First-principles data

| Formula | Space group | Case | Functional | Remark | Substitution energy [eV] |
|---|---|---|---|---|---|
| Ti2CoPd | P4/mmm | Hf substituting for Ti, 1 in 16 | r2SCAN meta-GGA | doubtful | 0.01 |